DFT results

Task: estimate the DFT-PBEsol result for gray antimony (Sb) (uniaxial strain ∥ [11̄00]: -1%).
Answer: direction-averaged ρλ 78.38 10⁻¹⁶ Ω m², strain energy per atom 0.598 meV per atom and σ_uniaxial (tensile > 0) -0.620 GPa

Task: estimate the DFT (r2SCAN) result for AlIrAgCu [P3m1].
Answer: direction-averaged ρλ 9.575 10⁻¹⁶ Ω m², resistivity–mean free path product in the basal plane 8.694 10⁻¹⁶ Ω m², bulk resistivity × MFP, c direction 12.01 10⁻¹⁶ Ω m², isotropic Poisson ratio (VRH) 0.319, longitudinal sound velocity v_l (polycrystalline) 4.721 km s⁻¹ and shear sound speed (polycrystalline) 2.434 km s⁻¹

Q: What does DFT (r2SCAN) give for trigonal Ir-Rh-Cu compound IrRhCu₂ [P3m1]?
A: The direction-averaged ρλ is 7.423 10⁻¹⁶ Ω m², the resistivity–mean free path product in the basal plane is 6.861 10⁻¹⁶ Ω m², the bulk resistivity × MFP, c direction is 8.878 10⁻¹⁶ Ω m², the isotropic Poisson ratio (VRH) is 0.310, the longitudinal sound velocity v_l (polycrystalline) is 5.190 km s⁻¹ and the shear sound speed (polycrystalline) is 2.721 km s⁻¹.

Q: What does DFT-PBEsol give for tetragonal Ta-Ru-Al compound TaRuAl₂ [I4̄m2]?
A: The direction-averaged ρλ is 13.85 10⁻¹⁶ Ω m², the resistivity–mean free path product in the basal plane is 28.25 10⁻¹⁶ Ω m², the bulk resistivity × MFP, c direction is 6.856 10⁻¹⁶ Ω m², the isotropic Poisson ratio (VRH) is 0.347, the longitudinal sound velocity v_l (polycrystalline) is 5.423 km s⁻¹ and the shear sound speed (polycrystalline) is 2.625 km s⁻¹.